{"compound": "Nb3 Se2 Ta1", "space_group": "P4mm", "system": "(001) biaxial strain, ε = +3%", "method": "HSE06+D3(BJ)", "DOS within ~0.2 eV of EF [states/eV per atom]": 0.387, "strain energy [meV per atom]": 36.94, "⟨σ∥⟩ (tension positive) [GPa]": 11.33}
{"compound": "Ag2 Hg1 O4 Si1", "space_group": "I-42m", "method": "BLYP", "DOS within ~0.2 eV of EF [states/eV per atom]": 0.285}
{"compound": "Hf1 Sb2", "space_group": "P4/nmm", "system": "[110], [001] shear strain component = +6.75%", "method": "PET-OMAD-S (machine-learned potential)", "remark": "without LO-TO splitting", "maximum zone-center phonon frequency (no LO-TO splitting) [1/cm]": 204}
{"compound": "Ga3 Pt1 Sr1", "space_group": "I4mm", "method": "r2SCAN", "bulk resistivity at room temperature [uOhm cm]": 18.4}